r²SCAN predicts that La2Si2O7 (P21/m) (remark: without LO-TO splitting) has a highest Γ-point phonon frequency of 1026 cm^-1.
LDA predicts that a sheet of ZrSSe has a VBM depth below vacuum of 5.9 eV.
PBE gives WTi3Si4 (Pmm2) ((001) in-plane biaxial strain of -1%) a V/N of 15 Å^3/atom.
PET-MAD-S 1.6+D3(BJ) (machine-learned potential) predicts that tetradymite-type Sb2SeTe2 (R-3m) (+3% strain along the [11-20] axis, no transverse cell relaxation) has a frequency of the lowest Γ-point optical mode (negative values denote imaginary frequencies) of 40.73 cm^-1.
PBE predicts that SrAl6HfO12 (C2) ((001) in-plane biaxial strain of -1.5%) has a V/N of 12 Å^3/atom.
PBEsol+D3(BJ) gives Al3AsSb2 (I-4m2) an electron band mass of 0.16 m0.
PET-OMat-S (machine-learned potential) predicts that cubic Laves phase ScNi2 has a B0 of 143 GPa.
rVV10 predicts that VMoCl6 (P-31m) ((10-10) in-plane biaxial strain of +1%) has a c lattice constant of 5.899 angstrom, a mass density of 3.118 g/cc, a nearest-neighbor distance averaged over all atoms of 2.413 angstrom, a minimum first-shell coordination distance d_min of V of 2.408 angstrom, a longest V bond length in the first coordination shell of 2.410 angstrom and a (10-10) out-of-plane strain of -0.455 %.